First-principles data

formula & case & method & remark & result \\
\hline
amorphous InGaZnO$_4$ cooled from the melt at 3 K/ps & O atom (neighbours Ga at 1.89 Å (which has 3 O), In at 2.15 Å (6 O), Zn at 2.16 Å (5 O), In at 2.30 Å (6 O); 3.28 Å from the defect) at an O vacancy (charge +1; the missing O was bonded to 1 Ga and 2 Zn; nearest metals Ga at 1.8 Å, Zn at 2.1 Å, Zn at 2.1 Å, Zn at 3.2 Å and Zn at 3.5 Å) & LAK on r2SCAN geometries & a learned potential made the glass; this form is never the stable one in HSE06 & N$_s$↑ − N$_s$↓ in the atom's PAW sphere 0.004 electrons; p spin population ρ$_p$ inside the atom's PAW sphere 0.048 electrons \\
Ga$_2$O$_3$ in the amorphous phase & Ga atom (neighbours O at 1.87, 1.88, 1.88, 1.99 and 2.07 Å; nearest metal Ga at 2.86 Å; 2.16 Å from the defect) at an O vacancy (charge +1; the missing O was bonded to 4 Ga; nearest metals Ga at 1.8 Å, Ga at 2.2 Å, Ga at 2.2 Å, Ga at 2.3 Å and Ga at 3.4 Å) & r2SCAN & a learned potential made the glass; this form is never the stable one in HSE06 & N$_s$↑ − N$_s$↓ in the atom's PAW sphere 0.002 electrons; p spin population ρ$_p$ inside the atom's PAW sphere 0.001 electrons; spin-up minus spin-down d occupation in the atom's PAW sphere 0.003 electrons \\
amorphous In-Ga-Zn-O (In:Ga:Zn = 5:1:6) & In atom (neighbours O at 2.09, 2.10 and 2.13 Å; nearest metal Zn at 3.06 Å; 2.38 Å from the defect) with the most spin in its sphere at an O vacancy holding two H (charge +1; as one H on metal and a hydroxyl; the missing O was bonded to 2 In and 1 Ga; nearest metals Ga at 1.9 Å, In at 2.4 Å, In at 2.5 Å, Zn at 3.2 Å and Zn at 3.7 Å) & HSE06 on r2SCAN geometries & a learned potential made the glass; this form is never the stable one in HSE06 & N$_s$↑ − N$_s$↓ in the atom's PAW sphere 0.236 electrons; p spin population ρ$_p$ inside the atom's PAW sphere 0.108 electrons; spin-up minus spin-down d occupation in the atom's PAW sphere -0.002 electrons \\
amorphous oxide of Ga and Zn in the atomic ratio 2:1 & Ga atom (neighbours O at 1.82, 1.84 and 1.88 Å; nearest metal Ga at 2.80 Å; 1.48 Å from the defect) at an O vacancy (charge +1; the missing O was bonded to 3 Ga; nearest metals Ga at 1.5 Å, Ga at 2.0 Å, Ga at 2.9 Å, Zn at 3.4 Å and Ga at 3.5 Å) & HSE06 on r2SCAN geometries & a learned potential made the glass; this form is never the stable one in HSE06 & N$_s$↑ − N$_s$↓ in the atom's PAW sphere 0.053 electrons; p spin population ρ$_p$ inside the atom's PAW sphere 0.087 electrons; spin-up minus spin-down d occupation in the atom's PAW sphere 0.015 electrons \\
amorphous oxide of In and Zn in the atomic ratio 1:1 & In atom (neighbours O at 2.07, 2.12, 2.24, 2.29, 2.29 and 2.42 Å; nearest metal Zn at 3.14 Å; 4.12 Å from the defect) at an O vacancy (charge +1; the missing O was bonded to 1 In and 2 Zn; nearest metals Zn at 1.8 Å, In at 2.0 Å, Zn at 2.3 Å, Zn at 3.4 Å and Zn at 3.5 Å) & r2SCAN & a learned potential made the glass; this form is never the stable one in HSE06 & N$_s$↑ − N$_s$↓ in the atom's PAW sphere 0.001 electrons; p spin population ρ$_p$ inside the atom's PAW sphere 0.001 electrons; spin-up minus spin-down d occupation in the atom's PAW sphere 0.001 electrons \\
amorphous In-Ga-Zn-O (In:Ga:Zn = 2:1:2) & In atom (neighbours O at 2.08, 2.09, 2.10 and 2.10 Å; nearest metal Zn at 3.19 Å; 4.7 Å from the defect) at an O vacancy (charge +1; the missing O was bonded to 1 In, 1 Ga and 1 Zn; nearest metals Ga at 1.7 Å, Zn at 2.0 Å, In at 2.1 Å, In at 3.3 Å and Zn at 3.4 Å) & HSE06 on r2SCAN geometries & a learned potential made the glass; the structure isn't a minimum in HSE06; this form is never the stable one in HSE06 & N$_s$↑ − N$_s$↓ in the atom's PAW sphere 0.002 electrons; p spin population ρ$_p$ inside the atom's PAW sphere 0.001 electrons; spin-up minus spin-down d occupation in the atom's PAW sphere 0.001 electrons \\
amorphous In-Ga-Zn oxide (In:Ga:Zn = 3:1:1) & Zn atom (neighbours O at 1.91, 1.94, 1.98 and 2.15 Å; H at 1.98 Å; nearest metal Zn at 2.82 Å; 1.98 Å from the defect) at an O vacancy holding two H (charge +1; as two H on metals; the missing O was bonded to 1 In and 3 Zn; nearest metals Zn at 2.0 Å, Zn at 2.1 Å, In at 2.2 Å, Zn at 2.8 Å and Zn at 3.3 Å) & LAK on r2SCAN geometries & a learned potential made the glass; the structure isn't a minimum in HSE06; this form is never the stable one in HSE06 & N$_s$↑ − N$_s$↓ in the atom's PAW sphere -0.011 electrons; p spin population ρ$_p$ inside the atom's PAW sphere -0.006 electrons; spin-up minus spin-down d occupation in the atom's PAW sphere 0.068 electrons \\
amorphous In-Ga-Zn-O (In:Ga:Zn = 1:3:2) & H atom (neighbours Zn at 1.80 Å (which has 3 O); nearest O at 2.08 and 2.75 Å) with the most spin in its sphere at an O vacancy holding two H (charge +1; as two H on metals; the missing O was bonded to 1 In, 1 Ga and 2 Zn; nearest metals Ga at 1.7 Å, Zn at 1.9 Å, Zn at 2.3 Å, In at 2.8 Å and Zn at 3.5 Å) & r2SCAN & a learned potential made the glass; this form is never the stable one in HSE06 & N$_s$↑ − N$_s$↓ in the atom's PAW sphere 0.285 electrons \\
amorphous In-Ga-Zn-O (In:Ga:Zn = 2:3:1) & Ga atom (neighbours O at 1.83, 1.83, 1.88 and 1.89 Å; nearest metal Zn at 2.79 Å; 4.19 Å from the defect) at an O vacancy (charge +1; the missing O was bonded to 2 In and 1 Ga; nearest metals Ga at 1.6 Å, In at 2.5 Å, In at 2.6 Å, Zn at 2.9 Å and Ga at 2.9 Å) & HSE06 on r2SCAN geometries & a learned potential made the glass; this form is never the stable one in HSE06 & N$_s$↑ − N$_s$↓ in the atom's PAW sphere 0.006 electrons; p spin population ρ$_p$ inside the atom's PAW sphere 0.006 electrons; spin-up minus spin-down d occupation in the atom's PAW sphere 0.001 electrons \\
amorphous In-Ga-Zn oxide (In:Ga:Zn = 1:1:2) & Zn atom (neighbours O at 1.89, 1.98 and 1.98 Å; nearest metal Ga at 2.75 Å; 1.84 Å from the defect) at an O vacancy (charge +1; the missing O was bonded to 1 In, 1 Ga and 2 Zn; nearest metals Zn at 1.8 Å, Ga at 1.9 Å, In at 2.2 Å, Zn at 2.4 Å and In at 3.4 Å) & HSE06 on r2SCAN geometries & a learned potential made the glass; it may ionize in a larger cell; this form is never the stable one in HSE06 & N$_s$↑ − N$_s$↓ in the atom's PAW sphere 0.014 electrons; p spin population ρ$_p$ inside the atom's PAW sphere 0.026 electrons; spin-up minus spin-down d occupation in the atom's PAW sphere 0.017 electrons \\
amorphous In-Ga-Zn oxide (In:Ga:Zn = 1:3:6) & Zn atom (neighbours O at 1.94, 1.94 and 1.97 Å; nearest metal Ga at 2.62 Å; 5.56 Å from the defect) at an O vacancy holding one H (charge 0; as H on metal; the missing O was bonded to 2 Ga and 2 Zn; nearest metals Zn at 1.8 Å, Zn at 2.2 Å, Ga at 2.7 Å, Ga at 3.1 Å and Ga at 3.4 Å) & HSE06 on r2SCAN geometries & a learned potential made the glass; this form is never the stable one in HSE06 & N$_s$↑ − N$_s$↓ in the atom's PAW sphere 0.030 electrons; p spin population ρ$_p$ inside the atom's PAW sphere 0.032 electrons; spin-up minus spin-down d occupation in the atom's PAW sphere 0.024 electrons \\
amorphous oxide of In and Ga in the atomic ratio 2:1 & O atom (neighbours Ga at 1.85 Å (which has 4 O), Ga at 1.86 Å (3 O), In at 2.14 Å (5 O); 3.01 Å from the defect) at an O vacancy (charge +1; the missing O was bonded to 1 In and 2 Ga; nearest metals Ga at 2.1 Å, Ga at 2.5 Å, In at 2.6 Å, In at 3.3 Å and Ga at 3.3 Å) & r2SCAN & a learned potential made the glass; it may ionize in a larger cell; this form is never the stable one in HSE06 & N$_s$↑ − N$_s$↓ in the atom's PAW sphere 0.008 electrons; p spin population ρ$_p$ inside the atom's PAW sphere 0.027 electrons \\